crystal & symmetry & case & method & density of states within about 0.4 eV of the Fermi level [states/eV per atom] & spin polarisation near the Fermi level [%] & net spin moment of the cell [μB] & largest spin moment on one atom [μB] \\
\hline
MoSrF$_{6}$ & R-3, rhombohedral & Bi replacing Mo (Bi$_{Mo}$), 1 out of 4 & PBEsol & 0.385 & 99.44 & 5 & 1.005 \\